According to r2SCAN, the Σ67 (337)[1-10] symmetric tilt grain boundary in fcc Ag (remark: this method missed its lab check; a lower structure may exist; may depend on the cell's size) has a grain boundary energy of 0.375 J/m² and an excess volume per area of 0.19 Å.
At the r2SCAN+rVV10 level, La_Hf–V_O complex at the 180° (010) domain wall in orthorhombic Pca2_1 HfO2 (Pbca-like wall with tetragonal mode reversed and polar layers in registry, q = +1, defect pair at (0, 0, 0) and (-0.25, -0.25, 0.25) in the nonpolar parent cell, 3-fold coordinated O site, one pair per 53 Å² of wall, wall motion with O passing through the cation plane) (remark: not checked against measurements; uncorrected for its images' field, which can attract the wall) shows a barrier for the wall to step through the defect (easier direction) of 0.523 eV, a barrier for the wall to step through the defect (harder direction) of 0.573 eV, a highest overall climb for the wall to pass the defect (easier direction) of 1.054 eV and a highest overall climb for the wall to pass the defect (harder direction) of 1.060 eV.
According to B3LYP-D4/C-PCM with 12 explicit outer waters, [Mn(NH3)4(H2O)2]2+ in water (octahedral, S = 5/2) has a mean bond length from Mn to ammonia of 2.270 Å, a mean bond length from Mn to water of 2.305 Å, a number of hydrogen bonds donated to the outer waters of 6 and a number of hydrogen bonds accepted from the outer waters of 1.
According to r2SCAN, cubic Cu (copper) in Fm-3m (uniaxial tension along [100] superimposed on a constant hydrostatic tensile stress of 2 GPa, other stress components relaxed, stress and strain relative to the hydrostatic state) (remark: past the first instability in r2SCAN) has a distance between the Cu-Cu neighbours that the load stretches most (at 25.6% tensile strain) of 2.820 Å, a distance between the Cu-Cu neighbours that the load stretches most (at 26.2% tensile strain) of 2.829 Å, a distance between the Cu-Cu neighbours that the load stretches most (at 27.5% tensile strain) of 2.846 Å, a distance between the Cu-Cu neighbours that the load stretches most (at 30% tensile strain) of 2.880 Å, a distance between the Cu-Cu neighbours that the load stretches most (at 32.5% tensile strain) of 2.915 Å and a distance between the Cu-Cu neighbours that the load stretches most (at 35% tensile strain) of 2.951 Å.